Calculated properties

Compound; Space group; Case; Theory; Nearest-neighbour distance d_NN of Gd (neighbour: S), charge -1 [Å]; Gadolinium displacement from the lattice site in the -1 charge state [Å]; Nearest-neighbour distance d_NN of Gd (neighbour: S), charge -2 [Å]; Gadolinium displacement from the lattice site in the -2 charge state [Å]; Nearest-neighbour distance d_NN of Gd (neighbour: S), charge -3 [Å]; Gadolinium displacement from the lattice site in the -3 charge state [Å]
tungstenite (WS2); P63/mmc; gadolinium-for-tungsten substitution (Gd_W); DD-RSH-CAM; 2.59; 0.02; 2.59; 0.01; 2.59; 0.01